Calculated properties

PBEsol gives La7GaO12 in P1 an electron effective mass of 0.60 m₀. r2SCAN predicts that LaSc4 in I4/mmm has a V/N of 27.3 Å^3/atom. HSE06 predicts that CdCu in P4/mmm has a V/N of 16.2 Å^3/atom. rigid-ion Morse (force field) gives K2NiF4-type Ca2SiO4 (+2% biaxial strain in the (100) plane) (remark: without LO-TO splitting) a highest optical phonon frequency at Γ of 834 1/cm. PBEsol gives NbCo4Al in F-43m (+0.75% uniaxial strain along [001]) (remark: without LO-TO splitting) a highest optical phonon frequency at Γ of 406 1/cm. PBEsol gives ordered In0.8Al0.2P0.8Sb0.2 in R3m an E_f of -0.19 eV per atom. HSE06 predicts that Ru3Al in Fm-3m has an electronic DOS in a window of about ±0.2 eV centered on the Fermi energy of 0.543 states/eV per atom, a spin polarisation near the Fermi level of 82.48 % and a maximum spin magnetic moment on a single atom of 1.989 Bohr magnetons. rVV10 predicts that WFe4 in I4/mmm has an electronic DOS in a window of about ±0.2 eV centered on the Fermi energy of 0.715 states/eV per atom, a spin polarisation near the Fermi level of 14.76 % and a maximum spin magnetic moment on a single atom of 2.468 Bohr magnetons. r2SCAN predicts that ordered BaFeRhSb0.5As1.5 in C2 has a unit cell dimension a of 5.753 angstrom, a b-axis lattice constant of 13.03 angstrom, a unit-cell parameter c of 5.756 angstrom, a density of 7.224 g/cm3, a mean nearest-neighbor separation of 2.599 angstrom and a cell angle beta (conventional cell) of 90.43 deg. HSE06 gives Ta4Pt in Fmmm an electronic DOS in a window of about ±0.2 eV centered on the Fermi energy of 0.793 states/eV per atom. HISS+SOC predicts that K2Li4PSb in Pmm2 has a shear sound speed (polycrystalline) of 2.426 km s⁻¹ and a Debye temperature from elastic wave velocities of 275.5 K. HSE12s gives Ag in Fm-3m an electronic DOS in a window of about ±0.2 eV centered on the Fermi energy of 0.234 states/eV per atom and a mean Fermi velocity ⟨v_F⟩ of 16.18 10⁵ m/s. PET-OMat-S (machine-learned potential) predicts that AlMo7 in P4/mmm has an E_f of 0.00 eV per atom. HSE06 predicts that L12 Pt3Ag in Pm-3m (+2% uniaxial strain along [110]) (remark: without LO-TO splitting) has a highest optical phonon frequency at Γ of 203 1/cm. r2SCAN predicts that dhcp Pd in P63/mmc has a bulk modulus B of 186 GPa. In the lab, Pd (fcc, Fm-3m) shows a bulk modulus of 181 GPa (298 K). OFR2 gives LaCu2InO4 in P-3m1 (-1.5% biaxial strain in the (0001) plane) a strain energy of 3.339 meV per atom and a mean in-plane stress σ_∥ (positive = tensile) of -2.438 GPa. r2SCAN gives GaAl4BAs6 in Cm (on the lattice of GaAl4BP6) (remark: doubtful) an ε(0) of 10.4. HSE06+D3(BJ) predicts that TeSe2 in R-3m has a calculated lowest direct band-gap energy E_dir of 0.412 eV. r2SCAN gives SrCaAgBi in F-43m a lowest optical-branch frequency at the BZ center (negative for an imaginary mode) of 56.12 1/cm. PBEsol predicts that Sr2CaGaN3 in P4/mmm has an E_f of -0.68 eV per atom. HSE06 predicts that HfTiMoAu in P4mm has a lowest optical-branch frequency at the BZ center (negative for an imaginary mode) of 81.18 1/cm. PET-MAD-S 1.6 (machine-learned potential) predicts that ordered Mg0.5Zn0.5O in P6_3mc (at 3 GPa) has a V/N of 11.6 Å^3/atom. r2SCAN predicts that In2Al4AsP3Sb2 in C2 has a V/N of 25.3 Å^3/atom. PBEsol predicts that Co2Mn3O8 in P63mc (remark: not the ground state) has an E_f of -1.47 eV per atom. PBEsol gives LaCa4Mg in P4/mmm a ρ_0λ along c of 27.08 10⁻¹⁶ Ω m², a Poisson's ratio (Voigt–Reuss–Hill average) of 0.295, a longitudinal acoustic velocity (polycrystalline average) of 3.761 km s⁻¹, a shear sound speed (polycrystalline) of 2.029 km s⁻¹ and a Debye temperature from elastic wave velocities of 203.9 K. PET-OMat-S (machine-learned potential) predicts that In3AlN3Sb in Cm has a shear modulus (VRH average) of 38.74 GPa, an E_Hill of 101.8 GPa, a Poisson's ratio (Voigt–Reuss–Hill average) of 0.314, a longitudinal acoustic velocity (polycrystalline average) of 4.842 km s⁻¹, a shear sound speed (polycrystalline) of 2.522 km s⁻¹ and a Debye temperature from elastic wave velocities of 319.2 K. PBEsol predicts that Nb3V3C2N4 in P3m1 has an E_f of -0.95 eV per atom. SevenNet-l3i5 (machine-learned potential) predicts that Ca2Mn3AgGe4 in C222 has a shear sound speed (polycrystalline) of 2.232 km s⁻¹ and a Debye temperature from elastic wave velocities of 279.5 K. HSE06 predicts that Sn2Te3 in R-3m has a calculated VBM–CBM gap of 0.00 eV. mBEEF gives Cd2PbS2Te in Imm2 (on the lattice of Cd2HgS2Te) a calculated lowest direct band-gap energy E_dir of 1.905 eV. PBEsol gives Ca4PbTe5 in I4/mmm (+1.8% shear strain between [100] and [001]) a lowest optical-branch frequency at the BZ center (negative for an imaginary mode) of 26.92 1/cm. r2SCAN gives ordered Hf0.5Zr2.5As4 in I-4 a density of 7.556 g/cm3, a mean nearest-neighbor separation of 2.775 angstrom, a unit cell dimension a of 8.154 angstrom, a unit-cell parameter c of 8.158 angstrom, an avg. distance from Hf to its 8 NNs of 2.810 angstrom and an avg. distance from Zr to its 8 NNs of 2.826 angstrom.